Computed values

At the r2SCAN+SOC level, the (1 0 0) Zr4Ag3 surface in I4/mmm (6.7-Å-thick slab) shows a work function of 3.39 eV.